Simulation summary

Within GGA-PBEsol, a neutral Au vacancy (12-fold site) in orthorhombic Mg8Au3Bi2 (Cmmm, orthorhombic) (26-atom simulation cell) (remark: doubtful) is found to have a DOS within ~0.4 eV of EF of 0.306 states/eV per atom.
Hf4AuGeC2 (Amm2) was studied in r²SCAN, where its DOS within ~0.4 eV of EF equals 0.416 states/eV per atom.
NiAsS (Pca21) was studied in GGA-PBEsol, where its DOS within ~0.4 eV of EF equals 0.534 states/eV per atom, its GH equals 66.56 GPa, its Young's modulus E in the Hill approximation equals 170.7 GPa, its Poisson's ratio νH in the Hill approximation equals 0.283, its polycrystalline P-wave velocity equals 5.935 km/s and its speed of sound (shear waves, polycrystal) equals 3.267 km/s.
Within HSE06, a neutral Te vacancy in La5Ge2Te (Fmmm) (32-atom cell) is found to have a DOS within ~0.4 eV of EF of 0.854 states/eV per atom.
Within GGA-PBEsol, ScZrCu10 (Pmmm) is found to have a DOS within ~0.4 eV of EF of 0.651 states/eV per atom.
Within HSE06, a neutral W vacancy (site 2 of 2) in monoclinic TiNb2WC2 (Pm, monoclinic) (24-atom simulation cell) is found to have a DOS within ~0.4 eV of EF of 0.384 states/eV per atom.
Hf substituting for Ti in Ti2TaSn (P42/mmc) (1 in 16) was studied in GGA-PBEsol, where its DOS within ~0.4 eV of EF equals 1.369 states/eV per atom.
Within r²SCAN, Ca3Ta3WN7Cl (Cm) (close pair) is found to have a DOS within ~0.4 eV of EF of 0.345 states/eV per atom.
Within LDA, Pb substituting for In in Yb2Pd2In (P4/mbm) (1 in 6) (remark: doubtful: the average over energy may be far from the value at the Fermi level itself, and can even change the other way) is found to have a DOS within ~0.4 eV of EF of 4.304 states/eV per atom.
P-site Cl (site 2 of 7) in trigonal TaNbMo5P7 (P3m1, trigonal) (1/21 substitution) was studied in GGA-PBEsol, where its DOS within ~0.4 eV of EF equals 0.448 states/eV per atom.
Te-site P (site 1 of 6) in trigonal TiMo3Se2Te6 (P3m1, trigonal) (1/18 substitution) was studied in rVV10, where its DOS within ~0.4 eV of EF equals 0.409 states/eV per atom.
Within r²SCAN+rVV10, tetragonal ScCoAl5 (P4/mmm, tetragonal) is found to have a DOS within ~0.4 eV of EF of 0.308 states/eV per atom.
ZrPd6Sb (P4/mmm) was studied in GGA-PBEsol, where its DOS within ~0.4 eV of EF equals 0.419 states/eV per atom.
C-site Si (site 1 of 2) in rhombohedral Ti8C4NO3 (R-3m, rhombohedral) (25% Si-doped) was studied in GGA-PBEsol, where its DOS within ~0.4 eV of EF equals 0.409 states/eV per atom.
Sc3NiAu2 (P4/mmm) was studied in HSE06, where its DOS within ~0.4 eV of EF equals 0.524 states/eV per atom.
A neutral Xe interstitial defect in cubic CaLa3Se4 (Pm-3m, cubic) (32-atom simulation cell) was studied in BEEF-vdW, where its DOS within ~0.4 eV of EF equals 0.582 states/eV per atom.
Ti-site Sc (7-fold site) in tetragonal Ti5Se4 (I4/m, tetragonal) (1/15 substitution) was studied in HSE06, where its DOS within ~0.4 eV of EF equals 0.558 states/eV per atom.
Within GGA-PBEsol, tetragonal YPd7Si2 (I4/mmm, tetragonal) is found to have a DOS within ~0.4 eV of EF of 0.300 states/eV per atom.
Within HSE06, Sc-site Nb (site 2 of 3) in monoclinic Sc5Ir6Sn (C2/m, monoclinic) (1/10 substitution) is found to have a DOS within ~0.4 eV of EF of 0.211 states/eV per atom.
Within SOGGA11, HfMn5O6 (P-6) (remark: not the ground state) is found to have a DOS within ~0.4 eV of EF of 0.397 states/eV per atom, a spin polarisation in the vicinity of the Fermi level of -57.37 %, a highest spin moment of any atom of 4.463 Bohr magnetons and a formation energy referenced to the P-62m phases of HfO and MnO of -154.8 meV/atom.
Nb-site Hf (site 1 of 3) in tetragonal TiNb7 (I4/mmm, tetragonal) (1/28 substitution) was studied in r²SCAN, where its DOS within ~0.4 eV of EF equals 1.464 states/eV per atom.
Within r²SCAN+D3(BJ), monoclinic HfSn2S2TeSe3 (Cm, monoclinic) is found to have a DOS within ~0.4 eV of EF of 0.178 states/eV per atom.
Al-site Sn (5-fold site) in tetragonal BaZnAl3 (I4mm, tetragonal) (1/15 substitution) was studied in HSE06, where its DOS within ~0.4 eV of EF equals 0.263 states/eV per atom.
Within HSE06+D3(BJ), a neutral Se vacancy (site 2 of 4) in trigonal TiPt3Se8 (P-3m1, trigonal) (36-atom simulation cell) (remark: doubtful: the average over energy may be far from the value at the Fermi level itself, and can even change the other way) is found to have a DOS within ~0.4 eV of EF of 0.198 states/eV per atom.
Within GGA-PBEsol, rhombohedral Pt3Ag4 (R3, rhombohedral) is found to have a DOS within ~0.4 eV of EF of 0.667 states/eV per atom.
Within HSE06, a neutral Ti vacancy (site 1 of 3) in monoclinic Ti3PtSi4 (Pm, monoclinic) (32-atom simulation cell) is found to have a DOS within ~0.4 eV of EF of 0.388 states/eV per atom.
A neutral H interstitial defect in cubic ZrIr7 (Fm-3m, cubic) (32-atom simulation cell) was studied in r²SCAN+SOC, where its DOS within ~0.4 eV of EF equals 0.682 states/eV per atom.
Within r²SCAN, monoclinic Pd3Au8 (C2/m, monoclinic) is found to have a DOS within ~0.4 eV of EF of 0.297 states/eV per atom.
monoclinic Zr3TiMo2N6 (C2/m, monoclinic) was studied in GGA-PBEsol, where its DOS within ~0.4 eV of EF equals 0.423 states/eV per atom, its GH equals 152.1 GPa, its Young's modulus E in the Hill approximation equals 384.7 GPa, its Poisson's ratio νH in the Hill approximation equals 0.265, its polycrystalline P-wave velocity equals 7.961 km/s and its speed of sound (shear waves, polycrystal) equals 4.501 km/s.
trigonal ZrTi2Re8Al (P3m1, trigonal) was studied in LAK, where its DOS within ~0.4 eV of EF equals 0.697 states/eV per atom.
W substituting for Ta in TaSi2 (P3112) (1 in 9) was studied in vdW-DF3-opt1, where its DOS within ~0.4 eV of EF equals 0.297 states/eV per atom.
Within GGA-PBEsol, Ba-site La in tetragonal Ba2CuGa3Ge4 (P-4m2, tetragonal) (25% La-doped) (remark: doubtful) is found to have a DOS within ~0.4 eV of EF of 0.347 states/eV per atom.